Computed values

* BiSbSe₃ (Pnma, orthorhombic): AMSET (on r2SCAN's bands) μn (photodiode) 43.9 cm² V⁻¹ s⁻¹, hole mobility in the photodiode 8.0 cm² V⁻¹ s⁻¹
* AgCd₂AlS₄ (I4̄2m, tetragonal): ensemble Monte Carlo (on r2SCAN's valleys corrected by HSE06) drop in electron drift velocity from its peak to its value at twice the peak field 30 %, peak electron drift velocity 1.83 10⁷ cm/s, transient electron drift velocity averaged over the initial 50 nm at 100 kV/cm 1.92 10⁷ cm/s, electron drift velocity vd at E = 100 kV/cm 1.76 10⁷ cm/s
* Ca2Pd2Sn (C2/c), (110) surface: r2SCAN surface energy 0.92 J m-2
* Y3U2Ru4 (C2/m): r2SCAN E_f -0.45 eV/atom
* Ti₄V₃Mn₅ (Amm2, orthorhombic), (113) face: r2SCAN surface energy 2.35 J m-2
* La₂Pd₁₂As₇ (P3̄, trigonal): Meep, on r2SCAN polarization extinction ratio (PER) of the wire grid at 193 nm 22.7 dB, TM transmittance of the wire-grid polarizer at 193 nm 28 %
* YAs₃S₆ (R3̄, rhombohedral): r2SCAN+rVV10 magnetization M 0.00 μ_B/atom
* cubic Y₂O₃ (Ia3̄, cubic): DD-r2SCANH with spin-orbit coupling theoretical electronic band gap 6.81 eV; vs measured: band gap = 5.6 eV (approximate value)
* Nb₂GaC MAX phase: r2SCAN crystallographic density Dx 7.68 g cm⁻³, energy above the convex hull of competing phases -16 meV/atom, cohesive energy (E_coh) 6.42 eV/atom, electronic density of states at the Fermi level N(EF) 0.43 per eV per atom; vs measured: density = 7.73 g/cm³ (theoretical density from lattice parameters)
* HfMoN₂ (Pnma, orthorhombic): HSE06 theoretical electronic band gap 0.00 eV
* Tl₂Cu₂SnTe₄ (Ibam, orthorhombic): HSE06 theoretical electronic band gap 0.00 eV
* ordered PdSe₀.₅S₀.₅ (P4₂, tetragonal): r2SCAN+rVV10 E_f -0.40 eV/atom
* CeMgCu₂ (P6₃/mmc, hexagonal): r2SCAN atomic volume 19.7 Å^3/atom
* Ca₃Al₂P₄ (C2/c, monoclinic), (201̄) face: r2SCAN surface energy 0.80 J m-2
* TaNi₄Al₃ (R3̄m, rhombohedral): r2SCAN+rVV10 atomic volume 12.4 Å^3/atom
* Ba₃CaPd (Cm, monoclinic): r2SCAN magnetization M 0.00 μ_B/atom
* FeNi₅P (P4/mmm, tetragonal): r2SCAN E_f -0.29 eV/atom
* CaLaCrVO6 (Pc): r2SCAN+U (remark: without LO-TO splitting) highest phonon wavenumber at q = 0 (without LO–TO splitting) 758 cm^-1
* Ba₂Sr₃Pd (Cmcm, orthorhombic): PBEsol magnetization M 0.00 μ_B/atom
* ZnScGaO₄ (P4₃22, tetragonal): HSE06 theoretical electronic band gap 5.09 eV
* Ag₂AlBSe₄ (I4̄, tetragonal): HSE06 theoretical electronic band gap 2.42 eV
* calcite LuBO3 (R-3c): HSE06, on the structure from r2SCANh, of the electrons alone, at long wavelengths index of refraction calculated with HSE06 1.768, optical birefringence from the HSE06 hybrid functional 0.078
* 2H-YCuO2 (P63/mmc): r2SCAN+U+rVV10 crystallographic density Dx 5.03 g cm⁻³, energy above the convex hull of competing phases 25 meV/atom
* zircon-type ScPO₄: r2SCAN with independent particles and HSE06's gap, where absorption reaches 1 per μm (remark: by direct transitions alone, 0.31 eV above the indirect gap) optical absorption edge taken at α = 1 μm⁻¹ 7.01 eV
* Sc₃TeSe₃ (I4₁32, cubic): r2SCAN G-modulus 35 GPa, Young's modulus E 88 GPa
* rock-salt BaO (Fm-3m): r2SCAN atomic volume 21.7 Å^3/atom
* Ca₂MnSbO₆ (P2₁/m, monoclinic): r2SCAN+U G-modulus 81 GPa, Young's modulus E 205 GPa
* Na8Sr (I4/mmm): r2SCAN atomic volume 40.3 Å^3/atom
* LiYB₁₂ (Fm3̄m, cubic): r2SCAN atomic volume 9.9 Å^3/atom
* ordered Ga₀.₈₇₅Al₀.₁₂₅Sb (F4̄3m, cubic): r2SCAN a-axis lattice thermal conductivity at 300 K (r2SCAN, phonon BTE) 35.86 W m-1 K-1, r2SCAN lattice thermal conductivity κL in the b direction at 300 K from the phonon Boltzmann equation 35.86 W m-1 K-1, c-axis lattice thermal conductivity at 300 K from the Boltzmann transport equation with r2SCAN 35.86 W m-1 K-1, r2SCAN BTE mean free path Λ50 at 50% thermal conductivity accumulation at 300 K 1048.3 nm, direction-averaged phonon thermal conductivity of the isotopically pure crystal at 300 K from the Boltzmann transport equation with r2SCAN 36.79 W m-1 K-1, Γ_4ph/Γ_total of heat-carrying phonons at 300 K (r2SCAN, BTE) 17.0 %
* TiCo₇ (Fm3̄m, cubic): r2SCAN atomic volume 11.3 Å^3/atom
* GeTeS (P2₁/c, monoclinic): r2SCAN+D4 crystallographic density Dx 4.40 g cm⁻³, energy above the convex hull of competing phases 6 meV/atom; vs measured: GeTeS (β): density = 4.7 g/cm³ (phase obtained by shock compression)